First-principles data

tetragonal MgPd9Te2 [P4/mmm, No. 123] / r2SCAN / reflectance (450 nm) 60 % / reflectance (550 nm) 63 % / reflectance (633 nm) 65 % / reflectance (650 nm) 65 %
La3HfP4 [Cmmm] / r2SCAN / reflectance (450 nm) 36 % / reflectance (550 nm) 35 % / reflectance (633 nm) 35 % / reflectance (650 nm) 34 %
Ni3Ge [Pmmn] / r2SCAN / reflectance (450 nm) 49 % / reflectance (550 nm) 57 % / reflectance (633 nm) 60 % / reflectance (650 nm) 60 %
tetragonal TaW4Si10 [I4/mmm, No. 139] / r2SCAN / reflectance (450 nm) 52 % / reflectance (550 nm) 46 % / reflectance (633 nm) 44 % / reflectance (650 nm) 43 %
ZrTaC [C2/m] / r2SCAN / reflectance (450 nm) 41 % / reflectance (550 nm) 47 % / reflectance (633 nm) 48 % / reflectance (650 nm) 48 %
hexagonal Sc2CSe [P63/mmc, No. 194] / r2SCAN / reflectance (450 nm) 36 % / reflectance (550 nm) 41 % / reflectance (633 nm) 42 % / reflectance (650 nm) 42 %
orthorhombic Ba3Si4 [Immm, No. 71] / r2SCAN / reflectance (450 nm) 37 % / reflectance (550 nm) 34 % / reflectance (633 nm) 31 % / reflectance (650 nm) 31 %
rhombohedral GaAlBi2 [R3m, No. 160] / r2SCAN+rVV10 / reflectance (450 nm) 39 % / reflectance (550 nm) 40 % / reflectance (633 nm) 43 % / reflectance (650 nm) 44 %
monoclinic La3NiZn [C2/m, No. 12] / r2SCAN / reflectance (450 nm) 63 % / reflectance (550 nm) 64 % / reflectance (633 nm) 63 % / reflectance (650 nm) 63 %
hexagonal ThCd2 [P6/mmm, No. 191] / r2SCAN / reflectance (450 nm) 63 % / reflectance (550 nm) 75 % / reflectance (633 nm) 70 % / reflectance (650 nm) 69 %
cubic K2LuIrO6 [Fm-3m, No. 225] / r2SCAN / reflectance (450 nm) 47 % / reflectance (550 nm) 39 % / reflectance (633 nm) 37 % / reflectance (650 nm) 38 %
FeRh6Ir [Fm-3m] / r2SCAN / reflectance (450 nm) 78 % / reflectance (550 nm) 79 % / reflectance (633 nm) 80 % / reflectance (650 nm) 80 %